| Formula | Space group | Case | Functional | Remark | Result |
|---|---|---|---|---|---|
| Sr$_5$Ag$_2$In | Fmmm | - | MS-PBEl | - | density of states within about 0.4 eV of the Fermi energy 0.765 states/eV per atom |
| Sc$_4$Au$_3$Sn | R$\bar{3}$m | - | r2SCAN+SOC | - | density of states within about 0.4 eV of the Fermi energy 0.650 states/eV per atom |
| Ti4NiC2 | Cmcm | Mn substituting for Ni, 1 in 6 | HSE | - | density of states within about 0.4 eV of the Fermi energy 0.359 states/eV per atom |
| HfNb5C3N3 | P3m1 | - | HSE | - | density of states within about 0.4 eV of the Fermi energy 0.244 states/eV per atom |
| MnNiZn$_6$ | P4/mmm | - | OFR2 | - | density of states within about 0.4 eV of the Fermi energy 0.358 states/eV per atom; spin polarization ratio near the Fermi energy -6.41 %; largest local magnetic moment (spin contribution) 3.091 Bohr magnetons |
| Hf3Zr2TaN6 | P3m1 | neutral Hf vacancy (site 3 of 3), 48-atom cell | r2SCAN+rVV10 | - | density of states within about 0.4 eV of the Fermi energy 0.234 states/eV per atom |
| Y$_2$Pt$_3$CuGe$_4$ | P$\bar{4}$m2 | point defect $\mathrm{V_{Ge}}$[0] (site 1 of 3), 30-atom cell | LDA | - | density of states within about 0.4 eV of the Fermi energy 0.451 states/eV per atom |
| Mg$_5$ZnGa$_4$ | P4/mmm | point defect $\mathrm{Zn_{Ga}}$[0] (site 2 of 2), 40-atom cell | optPBE-vdW | - | density of states within about 0.4 eV of the Fermi energy 0.360 states/eV per atom |
| La$_2$Pt$_4$CuSi$_3$ | C222 | point defect $\mathrm{Zn_{Pt}}$ (site 1 of 3), 1 in 12 | HSE | - | density of states within about 0.4 eV of the Fermi energy 0.347 states/eV per atom |
| Pt$_3$Al | I4/mcm | point defect $\mathrm{Co_{Al}}$, 1 in 8 | N12 | - | density of states within about 0.4 eV of the Fermi energy 0.699 states/eV per atom; spin polarization ratio near the Fermi energy -14.39 %; largest local magnetic moment (spin contribution) 2.069 Bohr magnetons |
| Ti$_2$WRu | P4/mmm | - | r2SCAN+D3(BJ) | - | density of states within about 0.4 eV of the Fermi energy 0.772 states/eV per atom |
| BaPd$_3$Ga$_2$ | P6/mmm | point defect $\mathrm{Si_{Ga}}$, 1 in 12 | r²SCAN | - | density of states within about 0.4 eV of the Fermi energy 0.351 states/eV per atom |
| CaPtCuGa2 | I-4m2 | - | HSE | - | density of states within about 0.4 eV of the Fermi energy 0.385 states/eV per atom |
| Li3PdGa2Al3 | P-62m | - | GGA-PBEsol | - | density of states within about 0.4 eV of the Fermi energy 0.291 states/eV per atom |
| TaVMn$_2$Ir$_2$Al$_2$ | P$\bar{4}$m2 | point defect $\mathrm{Mn_{Ta}}$[0], 32-atom cell | r²SCAN | doubtful: the run may have ended in a false, metastable or unconverged electronic or spin state | density of states within about 0.4 eV of the Fermi energy 0.455 states/eV per atom; spin polarization ratio near the Fermi energy -34.06 %; net μ$_{spin}$ per cell 8.012 Bohr magnetons; largest local magnetic moment (spin contribution) 3.775 Bohr magnetons |
| Sr$_2$Pt$_4$Zn$_3$Ga | P$\bar{4}$m2 | - | r2SCAN+SOC | - | density of states within about 0.4 eV of the Fermi energy 0.326 states/eV per atom |